Task: estimate the r2SCAN+rVV10 result for a wurtzite Al0.75Y0.25N(0001) film sandwiched between Ta-terminated TaN(111) electrodes under short-circuit conditions (8-cation-layer film, minority cations ordered in zigzag chains, NaCl-type TaN electrodes strained to the film's lattice, monodomain, sharp interfaces) (remark: not checked against measurements).
Answer: average out-of-plane polar cation–anion displacement in the bulk 0.57 Å

Q: What does r2SCAN+rVV10 give for a shorted capacitor of polar (Pca21) HfO2 (001) between N-ended ZrN(111) electrodes (8 cation planes thick, rock-salt ZrN strained to fit the film, abrupt single-domain model, polarization counted from cubic fluorite) (remark: not checked against measurements)?
A: The average out-of-plane polar cation–anion displacement in the bulk is 0.29 Å.